Simulation summary

## a shorted capacitor of polar (Pca21) Hf0.5Zr0.5O2 (001) between Ti-ended TiN(111) electrodes, 8 cation planes thick, ordered alloy, at +2% biaxial strain, rock-salt TiN strained to fit the film, abrupt single-domain model, polarization counted from cubic fluorite
LDA on r2SCAN+rVV10 geometries results
remark: not checked against measurements; a band edge is near the Fermi level in r2SCAN+rVV10, so carriers may spill into the film
internal electric field along the film normal (positive along the polarization): -1.8 MV/cm

## orthorhombic (Pca2_1) Hf₀.₅Zr₀.₅O₂(001) ferroelectric capacitor with W(110) electrodes at zero bias, thickness 8 cation planes, ordered alloy, bcc W electrodes strained onto the film, abrupt single-domain, P with respect to cubic fluorite, top interface with its first electrode layer replaced by Pt, P directed toward the top
r2SCAN+rVV10 results
remark: not checked against measurements; an electrode reconstructed
internal electric field along the film normal (positive along the polarization): 8.0 MV/cm